{"formula": "Mg2Pd3O8", "sg": "P63mc", "case": "Ir substituting for Pd, 1 in 6", "xc": "DFT-PBEsol", "unit cell dimension a [Å]": 6.074, "lattice constant c [Å]": 9.059, "⟨dNN⟩ (dopant site, 6-fold coordination) [Å]": 1.996, "ΔV/V (per-atom volumes) [%]": 0.701}